Simulation summary

With r2SCAN, we obtain for a neutral missing N atom (V_N) (site 8 of 16) in triclinic Si₂GeN₄ in P1, no. 1 (28 atoms per supercell, pure elements as reference) (remark: doubtful) a formation enthalpy of 4.8 eV.